Calculated properties

r²SCAN run on face-centered cubic protactinium, substitutional Ta dopant, 1 in 27 finished: substitutional energy = 1.0 eV
GGA-PBEsol run on In2Bi (11-20) surface (P-6m2), 8.1 Å film finished: D(E) averaged from about 0.2 eV below to about 0.2 eV above E_F = 0.527 states/eV per atom
r²SCAN run on Ta3NbO10 (Pm), neutral O vacancy (site 7 of 10), 28-atom cell, from the pure elements finished: formation enthalpy = 6.1 eV
HSE run on TaNbO5 (P2/m) finished: theoretical energy gap = 3.2 eV
GGA-PBEsol run on cubic GeTe (Fm-3m) finished: lattice parameter a = 5.892 Å, mass per unit volume = 6.504 g cm⁻³, nearest-neighbor distance averaged over all atoms = 2.946 Å, minimum nearest-neighbour distance = 2.946 Å; vs observed: a = 5.996 Å (rock salt), density = 6.19 g/cm³ (β, cubic)
GGA-PBE run on rock salt titanium nitride, neutral H interstitial, 32-atom cell finished: D(E) averaged from about 0.4 eV below to about 0.4 eV above E_F = 0.409 states/eV per atom
GGA-PBE run on Na4Li2MnCl8 (I4/mmm), Se substituting for Cl (next to 2 Li and 4 Na), 1 in 16 (remark: doubtful: the moment doesn't fit the electron count, so bands are partly filled on this k-mesh) finished: total magnetic moment per cell = 10.31 Bohr magnetons, maximum site-projected spin moment = 4.226 Bohr magnetons
r²SCAN run on Al3P2As (010) surface (Imm2), 11.8 Å film finished: VBM depth below vacuum = 5.7 eV
MACE-MPA-0 (machine-learned potential) run on BaHfAl4 (R3m), neutral Al-on-Hf antisite defect, under +1% of biaxial strain in the (111) plane, 24-atom cell, from the pure elements finished: formation enthalpy = 0.5 eV
PET-OMat-S (machine-learned potential) run on InGaTe5 (100) surface (I-4), 7.9 Å film finished: surface energy σ = 0.1 J m⁻²
GGA-PBEsol run on CSi3 (11-20) surface (R3m), 8.3 Å film finished: nearest-neighbor distance averaged over all atoms = 1.999 Å, geometric slab thickness excluding atomic radii = 8.018 Å, minimum nearest-neighbour distance = 1.828 Å
GGA-PBEsol run on strontium nitride chloride (Sr2NCl) (R-3m), neutral Sr vacancy, under +1% of biaxial strain in the (0001) plane, 28-atom cell, from the pure elements finished: formation enthalpy = 4.4 eV
r²SCAN run on YTiSi (P4/nmm) finished: net magnetic moment μ = 0.2 μB per atom
HSE run on sphalerite-type cadmium selenide (110) surface, 8.7 Å film finished: VBM depth below vacuum = 6.3 eV; vs observed: CdSe (phase not stated): ionisation energy = 6.62 eV (single crystal, (110) face, 1x1 surface)
MACE-MPA-0 (machine-learned potential) run on TaSiC2 (P3m1), P atom occupying a C lattice site (site 1 of 6), 1 in 24 finished: substitutional energy = 0.7 eV
LDA run on Ga4Te2SeS (P3m1), neutral Ga vacancy (site 4 of 4), 32-atom cell (remark: doubtful) finished: total magnetic moment per cell = 0.014 Bohr magnetons, maximum site-projected spin moment = 0.003 Bohr magnetons
PET-MAD-S 1.6 (machine-learned potential) run on La2SSe2 (P-6m2) finished: Voigt–Reuss–Hill shear modulus = 10.01 GPa, Young's modulus (Voigt–Reuss–Hill average) = 28.02 GPa, c11 = 68.00 GPa, c12 = 61.28 GPa, c13 = 13.49 GPa, c33 = 106.1 GPa
WC run on VB, (110) film, about 8 Å thick finished: E_vac − E_F = 4.4 eV
HSE03 run on platinum disulfide (PtS2) (P-3m1), 2D slab, 4 layers finished: theoretical direct gap E_g,dir = 1.462 eV
B3LYP run on PbMg5Te2Se4 (Cm) finished: theoretical energy gap = 3.0 eV
PET-MAD-S 1.6 (machine-learned potential) run on C15 MgZn2 (Fd-3m), Hf atom occupying a Mg lattice site, 1 in 8 finished: substitutional energy = -0.3 eV
GGA-PBE run on Sc2AgTiN4 (P-6m2) finished: D(E) averaged from about 0.4 eV below to about 0.4 eV above E_F = 0.209 states/eV per atom
revTPSS run on Hf4C2N (F222) finished: theoretical energy gap = 0.0 eV
GGA-PBEsol run on Pt2Si3C3Sn2 (P3m1), B atom occupying a C lattice site (next to 1 Si), 1 in 12 finished: lattice parameter a = 3.192 Å, c lattice constant = 16.71 Å, mean separation between the doped site and its nearest neighbour (NN) = 1.949 Å, volume change per atom = 0.311 %